Simulation summary

Within TASK, near-interface N_O plus F in an a-Al2O3/a-InGaZnO4 stack (0.2 Å into the amorphous InGaZnO4 from interface 1) (remark: one site in one model; the glass itself may hold the carrier; includes a wider rearrangement of the stack; the same calculation in HSE06 missed its lab check) is found to have a thermodynamic charge-state transition energy (+1/-2) measured from the valence band top of amorphous InGaZnO4 of 1.55 eV.